Task: estimate the GGA-PBEsol result for MgO₄Sn₂Zn (space group Pm, No. 6).
Answer: calculated density 5.618 g/cc, mean nearest-neighbour distance 2.060 Å, cell parameter a 5.226 Å, unit-cell edge length b 3.305 Å, lattice constant c 6.691 Å and interaxial angle β in the conventional cell 90.51 deg

Q: What does r²SCAN give for Ge₁₁Sn (space group P3m1, No. 156)?
A: The calculated density is 5.322 g/cc, the mean nearest-neighbour distance is 2.470 Å, the cell parameter a is 4.070 Å, the lattice constant c is 19.96 Å and the Sn-site bond length averaged over the 4 nearest neighbours is 2.583 Å.